Computed values

r2SCAN+U gives NiSb₃(PO₄)₆ in R3, rhombohedral an elastic tensor component C11 of 135 GPa, an elastic tensor component C12 of 24.5 GPa, an elastic tensor component C13 of 53.2 GPa, an elastic tensor component C33 of 120 GPa, an elastic tensor component C44 of 53.6 GPa and an elastic tensor component C14 of -6.1 GPa.
r²SCAN predicts that Sr₂AgSi in P2₁/m, monoclinic has a distance between the nearest silver and silicon atoms of 2.67 Å and a distance between the nearest strontium and silver atoms of 3.15 Å.
r2SCAN+rVV10 gives Rb₂PtSe₂ in Immm, orthorhombic an elastic tensor component C44 of 16.2 GPa, an elastic tensor component C55 of 7.4 GPa and an elastic tensor component C66 of 26.6 GPa.
r²SCAN gives Na₂CuF₅ in Imm2, orthorhombic a distance between the nearest copper and fluorine atoms of 1.85 Å and a distance between the nearest sodium and fluorine atoms of 2.24 Å.
r²SCAN gives Sr₂Rh₄IrSb₃ in P-4m2, tetragonal a modulus of rigidity (G) of 37.3 GPa, an E of 101 GPa, a Poisson coefficient of 0.35, a volumetric mass density of 8.99 g/cm3, a bulk modulus −V(∂P/∂V) of 112 GPa and an elastic anisotropy (universal index) of 0.53.
r2SCAN+U gives CaNiF4 in I4/mcm an energy separation between the spin-up and spin-down valence band maxima of 0.32 eV and an E_CBM(opposite spin) − E_CBM of 1.79 eV.
r2SCAN+rVV10 predicts that Ba₃O in Cmme, orthorhombic has a spin polarization at the Fermi level of 41 %.
r2SCAN shifted to the HSE06 gap gives MgIn₂TiO₆ in R3, rhombohedral a refractive index perpendicular to the c axis at 589 nm of 2.15 and an index of refraction for c-polarized light (589 nm) of 2.07.
r²SCAN predicts that Na₂Bi(CO₃)(PO₄) in P2₁/m, monoclinic has a calculated band gap Eg of 4.26 eV.
r²SCAN predicts that ZrMo2 in P63/mmc has a spectral extent of optical hyperbolicity of 0.00 eV and an avg. Im ε_inter for λ from 800 to 2500 nm of 55.
r²SCAN gives VWMo₁₄ in Cmmm, orthorhombic a V 3d electron count per atom (filled states) of 3.8, an occupied V 3d band centre relative to EF of -1.95 eV, a W 5d electron count per atom (filled states) of 4.8, an occupied W 5d band centre relative to EF of -2.99 eV, a Mo 4d electron count per atom (filled states) of 5.2 and an occupied Mo 4d band centre relative to EF of -2.90 eV.
r²SCAN predicts that ordered RuGe₀.₅Si₀.₅ in P4/mmm, tetragonal has a Ru 4d partial density of states at the Fermi level per eV per Ru atom of 0.15, a Ge 4s partial density of states at the Fermi level per eV per Ge atom of 0.062, a Ge 4p partial density of states at the Fermi level per eV per Ge atom of 0.074 and a Si 3p partial density of states at the Fermi level per eV per Si atom of 0.058.